compound, theory, work of separation [J m⁻²], smallest cross-interface atomic separation [Å], interface dipole [eV]
film of tetragonal Ca3BN3 (110) on orthorhombic ZnSiN2 (010), r²SCAN+rVV10, 1.86, 1.79, -3.32